Computed values

Calculations on ordered Ga0.25Al0.75As0.75Sb0.25 (R3m) with r²SCAN+D3(BJ) yield a hole eff. mass (directional harmonic avg.) of 0.210 mₑ.

With WC, we obtain for ordered Cd0.5Hg0.25Zn0.25Se (Cm) (remark: doubtful: the gap is so narrow that the bands may be inverted) a hole eff. mass (directional harmonic avg.) of 0.075 mₑ.

Calculations on HfTeF2 (R3m) with DFT (r2SCAN) yield a hole eff. mass (directional harmonic avg.) of 0.327 mₑ.

With DFT (LDA), we obtain for Ge4SF6 (R3) a hole eff. mass (directional harmonic avg.) of 0.923 mₑ.